| crystal | symmetry | functional | largest principal Born charge of V [e] |
|---|---|---|---|
| Ca₂CrVO₆ (calcium chromium vanadium oxide) | P2₁/c, monoclinic | derived from Berry phases for the Born charges (r2SCAN+U) | 8.71 |
| Ca₄CrV₃O₁₂ (calcium chromium vanadium oxide) | P1̄, triclinic | derived from Berry phases for the Born charges (r2SCAN+U) | 10.25 |
| CrVO4 | Imma | derived from Berry phases for the Born charges (r2SCAN+U) | 7.32 |
| MnVO₄ (manganese vanadium oxide) | C2/m, monoclinic | derived from Berry phases for the Born charges (r2SCAN+U) | 6.11 |